Simulation summary

tetragonal Ir4PtAl5 intermetallic in P4/mmm | HSE06 | calculated band gap 0.00 eV
monoclinic Na3Fr2I2Cl3 in Cm | HSE06 | volume 37.7 Å³/atom
monoclinic Nb3TeSe8 in C2/m | HSE06+D3(BJ) | density of states within about 0.4 eV of the Fermi level 0.341 states/eV per atom
orthorhombic zirconium niobium molybdenum nitride Zr2NbMoN4 in Pmm2 | r2SCAN | energy of formation -1.33 eV/atom
trigonal strontium silver selenide SrAg2Se2 in P-3m1 | vdW-DF2 (remark: without LO-TO splitting) | top optical phonon 142 cm-1
tetragonal francium cadmium hydride Fr2CdH4 in I4/mmm, +5.4% shear strain between [001] and [110] | HISS | lowest optical phonon at the zone centre (negative if imaginary) -205.6 cm⁻¹
Sr2PdAl in R3m | PET-OMat-S (machine-learned potential) (remark: without LO-TO splitting) | top optical phonon 269 cm-1
tetragonal BeCN2 in I-4m2, +4.5% biaxial strain in the (001) plane | TM | energy relative to the unstrained cell 21.35 meV/atom | mean in-plane stress, positive in tension 7.497 GPa